Computed values

Task: estimate the DFT-r2SCAN result for an H atom (neighbours Ga at 1.51 Å (which has 3 O); nearest O at 2.29 and 2.63 Å) at an O vacancy holding one H (charge +1; as H on metal; the missing O was bonded to 3 Ga; nearest metals Ga at 1.6 Å, Ga at 2.8 Å, Ga at 3.0 Å, Ga at 3.1 Å and Ga at 3.3 Å) in amorphous Ga2O3 (a-Ga2O3) (remark: such values missed their lab check, which had only other elements; a learned potential made the glass).
Answer: nuclear quadrupole coupling constant C_Q of ²H 0.092 MHz and EFG tensor asymmetry 0.07

Task: estimate the DFT-r2SCAN result for an H atom (neighbours Zn at 1.70 Å (which has 3 O), Zn at 1.81 Å (3 O), In at 2.17 Å (5 O); nearest O at 2.57 and 2.86 Å) at an O vacancy holding one H (charge -1; as H on metal; the missing O was bonded to 2 In and 2 Zn; nearest metals Zn at 1.8 Å, Zn at 1.9 Å, In at 2.1 Å, In at 2.6 Å and Zn at 3.7 Å) in amorphous multicomponent oxide with In, Ga and Zn cations in a mole ratio of 3:1:1 (remark: such values missed their lab check, which had only other elements; a learned potential made the glass; it may ionize in a larger cell; metals trap two of the electrons, and in HSE06 such forms are almost never as stable as charge +1).
Answer: nuclear quadrupole coupling constant C_Q of ²H 0.046 MHz and EFG tensor asymmetry 0.85